Calculated properties

Compound & Space group & Case & Theory & Remark & Result \\
\hline
a-GaZnO (Ga:Zn = 1:5) & - & O atom (bonded to 4 Zn; 3.55 Å from the defect) at interstitial H (charge -1; as a hydroxyl; nearest metals Zn at 2.5 Å, Zn at 2.6 Å, Zn at 2.7 Å, Zn at 3.0 Å and Zn at 3.0 Å) & LAK on r²SCAN geometries & such values missed their lab check; a learned potential made the glass; it may ionize in a larger cell; metals trap two of the electrons, and in HSE06 such forms are almost never as stable as charge +1 & ¹⁷O quadrupolar coupling constant C_Q 2.58 MHz \\
zinc-blende AlSb & - & interstitial boron (B$_\text{i}$) & r²SCAN+rVV10 & the spin is unsure; a lower state may be missing; the guest may have taken a host atom's site & N$_{unpaired}$ (q = +1) 0.0 \\
bare tetragonal SrTiO3(001), TiO2-ended & - & etch step *TiF2 + HF(g) → *TiF2-F + H (on 1 O) (HF splitting its H-F bond; once the site has reacted with 2 HF), 1.21 nm² cell & ωB97M-V//r²SCAN+rVV10 & not checked against measurements; a barrierless path may exist; a lower path may exist; other bonds change too; the product isn't quite the equation's; the reference surface relaxed to a lower form & barrier height for the reverse reaction 1.60 eV \\
a-Si$_3$N$_4$ surface bearing 4.3 NH$_2$ groups and 4.3 NH groups per nm² & - & HfCl4 adsorbed on a full inhibitor layer of acetylacetone (enol) (bound by Hacac + NH2* → C5H7O2* + NH3; 3.4 per nm²), 1.16 nm² cell, gas at 10 Pa & transition-state theory on ωB97M-V//r²SCAN+rVV10 & not checked against measurements; one patch of a glass that a learned potential made; the slab has a lower form; with estimated vibrations & log10 of the equilibrium site occupancy (fraction of sites) by the intact molecule at 250 °C, neglecting reactions -1.0 \\
metathesis reaction SnCl$_4$ + SiH$_2$Cl$_2$ → SnHCl$_3$ + SiHCl$_3$ in the gas phase & - & - & r²SCAN-D4//ωB97X-D3(BJ) & not checked against measurements & 298 K reaction enthalpy -25.5 kJ/mol \\
SiIOCH3 adsorbed on Si-terminated NbSi2(10-12) & - & - & rev-vdW-DF2 & this method missed its lab check; the surface itself rearranges; some starts fell apart, so it may be short-lived & formation energy with respect to gaseous CH$_4$, H$_2$O, SiH$_4$, HI and H$_2$ -1.35 eV \\
MgAl$_2$O$_4$ spinel & - & lanthanum replacing magnesium (La$_\text{Mg}$), with the pure elements as reservoirs & rev-vdW-DF2 with HSE06 band edges & not checked against measurements & energy of defect formation with the Fermi level at the gap centre 1.15 eV; thermodynamically stable charge state at E$_F$ = E$_{VBM}$ + E$_g$/2 1 e \\
the gas-phase dissociative electron attachment e⁻ + GaHI → GaI⁻ + H & - & - & PBE0-D3(BJ)//ωB97X-D3(BJ) & not checked against measurements & thermochemical onset at 0 K 0.50 eV \\
(100) facet of CoSi, Co/Si-terminated, with adsorbed CH & - & 1.17 nm² cell & rev-vdW-DF2 & not checked against measurements & mean formation energy per adsorbate at 0.9 per nm², against CH$_4$(g) and H$_2$(g) 1.26 eV; mean formation energy per adsorbate at 3.4 per nm², against CH$_4$(g) and H$_2$(g) 1.28 eV; mean formation energy per adsorbate at 5.1 per nm², against CH$_4$(g) and H$_2$(g) 1.32 eV; mean formation energy per adsorbate at 6.8 per nm², against CH$_4$(g) and H$_2$(g) 1.61 eV; mean formation energy per adsorbate at 10.2 per nm², against CH$_4$(g) and H$_2$(g) 1.87 eV \\
bare amorphous InGaZnO4 & - & C atom (in CH3; bonded to 3 H, and to 2 Zn of the surface) of the adsorbed product of the step AlMe2* → AlMe* + Me* (earlier: AlMe3 monomer dissociates at its bond to Me), coverage 0.86 per nm² & r²SCAN+rVV10 & one small patch, and a learned potential made the glass; the product may have lower forms & minimum C–H bond length 1.09 angstrom; C-H bond length (max) 1.10 angstrom; shortest C–Zn bond length to the surface 2.04 angstrom; longest C–Zn bond length to the surface 2.22 angstrom; vertical distance above the highest heavy atom of the adsorbate-free surface 0.4 angstrom \\
Si substituting for Al at the coincidence interface of Al-terminated θ-CuAl2(001) with TiN(001) & - & one solute atom per 0.72 nm², matched at 1:4 surface cells, rotated by 0°, TiN strained by 0.3% and 0.3% & DFT-r2SCAN & not checked against measurements; an idealized interface, with no sites tried inside the TiN & free-surface segregation energy (substitutional, bulk CuAl$_2$ reference, solute on the CuAl$_2$ fracture face, negative = binding) -0.21 eV \\
Al$_3$Ta & I4/mmm & antisite disorder, D022 structure, long-range order parameter 0.75, where 1 is ordered and 0 random & DFT-PBEsol & - & ρ$_{calc}$ 6.82 g/cm³; relative volume difference from the pristine crystal with the same number of sites (uncertain by 0.5 percentage points or more) 2.2 % \\
Ru (0001), bare & - & reaction HexSH → C6H13S* + H* (by S-H scission; HexSH = hexanethiol), 1.01 nm² cell & optB88-vdW//r²SCAN+rVV10 & not checked against measurements & ΔE, separated reactants → adsorbed products -3.25 eV \\
α-cristobalite SiO2(101) with 4.9 single silanols per nm² & - & surface O atom (bonded to Si, and to Al of the adsorbate; 0.3 Å below the adsorbate-free surface's top heavy atom) beside the adsorbed product of the step O-SiMe3* + [AlMe2(OiPr)]2 → O-Al2Me3(OiPr)2* + SiMe4 (earlier: SiMe3(NMe2) binds at O-H and loses NMe2 as HNMe2), coverage 0.61 per nm² & r²SCAN on r²SCAN+rVV10 geometries & the product may have lower forms & atoms-in-molecules (AIM) charge on O in the ground state -1.63 e; net Bader charge of the core-ionized oxygen atom, core-hole charge included -0.90 e \\
bare TiN(100) surface & - & inhibitor layer of N,N-dimethylaniline (bound by PhNMe2 → C8H10N* + ½ H2), 1.78 nm² cell & optB88-vdW//r²SCAN+rVV10 & r2SCAN+rVV10 missed its lab check on layers' densities and losses; its electronic state is in doubt & areal density at saturation (limit: no sites left, or further molecules bound more than 0.5 eV less strongly than the first) 2.2 molecules per nm² \\
bare Cu(111) & - & Br atom (bonded to 3 Cu of the surface) of reacted HBr (split into Br (on Cu) and H (on Cu)), coverage 1.14 per nm² & r²SCAN ΔSCF on r²SCAN+rVV10 geometries & other products may be lower & Br 3d5/2 XPS peak position on a Fermi-referenced binding-energy scale calibrated with one measured line 68.72 eV \\
amorphous HfO2 with 6.7 OH per nm² & - & reaction [C2H3O2]* + HfCp(NMe2)3 → NMe2* + [C2H3O2]Hf(C5H5)(NMe2)2* (HfCp(NMe2)3 = (cyclopentadienyl)tris(dimethylamido)hafnium) at a full inhibitor layer of acetic acid (bound by AcOH + OH* → C2H3O2* + H2O; 6.7 per nm²), less one molecule per cell,, 1.19 nm² cell, gas at 10 Pa & transition-state theory on optB88-vdW//r²SCAN+rVV10 & not checked against measurements; one patch of a glass that a learned potential made; the product can fall back, so it assumes a further step that takes 1 s; with estimated vibrations & log₁₀ of the net reaction rate per surface site (s⁻¹) at 150 °C, side reactions ignored -32.5; log₁₀ of the net reaction rate per surface site (s⁻¹) at 250 °C, side reactions ignored -30.1; log₁₀ of the net reaction rate per surface site (s⁻¹) at 350 °C, side reactions ignored -28.5 \\
isolated Ir atom adsorbed on the clean α-Al$_2$O$_3$(0001) surface & - & - & DFT-PBEsol & the same calculation in r2SCAN+rVV10 missed its lab check on barriers & lowest-barrier direction's hop activation energy 0.687 eV \\
W (110), bare & - & reaction SiMe3(OMe) → SiMe3* + OMe* (SiMe3(OMe) = methoxytrimethylsilane), 1.13 nm² cell & rev-vdW-DF2//r²SCAN+rVV10 & r2SCAN+rVV10 missed its lab check on barriers & activation barrier from the adsorbed state 0.46 eV; ΔE$_{TS}$ (vs. separated reactants) -0.37 eV \\
SiHOC(CH$_3$)(CHC(CH$_3$)(O))* on Ir(211) & - & - & RPBE//rev-vdW-DF2 & the same calculation in rev-vdW-DF2 missed its lab check & formation energy ΔE$_f$ with respect to gaseous CH$_4$, H$_2$O, SiH$_4$ and H$_2$ 3.67 eV \\
Si$_3$N$_4$ on polar GaN surfaces & - & N atom (bonded to 3 Si at 1.66 to 1.78 Å; 2.6 Å from the defect's centre; 4.5 Å into the amorphous Si3N4 from the interface at the Ga face (0001) of GaN) at an N vacancy (charge +1; 5.5 Å into the amorphous Si3N4 from the interface at the Ga face (0001) of GaN) in a stack & PBEsol ΔSCF on HSE06 geometries & atoms' shifts narrowly missed their lab check; one small model of the interface & N 1s chemical shift relative to the same atom in the absence of the defect 0.02 eV; N 1s initial-state shift referenced to the same atom without the defect 0.17 eV; ΔE$_B$^final(N 1s), screening term only, vs. the same atom without the defect -0.15 eV \\
gaseous Hf(OMe)3⁻ & - & singlet, anion of: trimethoxohafnium & ωB97X-D3(BJ) & - & Hirshfeld charge of the hafnium atom 0.11 e; Hirshfeld q(OMe) per ligand -0.37 e \\
oxidation of the Ge–H bond in the Ge cluster model GeH(GeH$_3$)$_2$-H by peracetic acid in aqueous solution & - & 3 further explicit waters, etchant at 1 mol/L, one-step oxidation & ωB97M-V/SMD//B3LYP-D4 & this method missed its lab check; B3LYP-D4 and ωB97M-V disagree, so the saddle may be misplaced; probably too high, as this functional overestimates saddles with a long O-O bond; ωB97M-V's barriers for Ge and SiGe are far above those from measured etch rates & gas-phase electronic energy term in the Gibbs free energy barrier ΔG‡ at 25 °C 92.9 kJ/mol; continuum solvation correction ΔΔG_solv to the free-energy barrier at 25 °C -14.7 kJ/mol; ZPE part of the Gibbs barrier (25 °C) -4.1 kJ/mol; finite-temperature enthalpy correction to the Gibbs free energy barrier (without ZPVE) at 25 °C 2.8 kJ/mol; −TΔS‡ at 25 °C 47.9 kJ/mol \\
gas-phase reaction B(NEtMe)3 → BH(NEtMe)2 + MeN=CHMe & - & - & transition-state theory on r²SCAN-D4//PBE0-D3(BJ) & not checked against measurements & log10 of the HPL rate constant k∞ in s⁻¹ at 200 °C -16.0; log10 of the HPL rate constant k∞ in s⁻¹ at 300 °C -10.7; log10 of the HPL rate constant k∞ in s⁻¹ at 400 °C -7.0 \\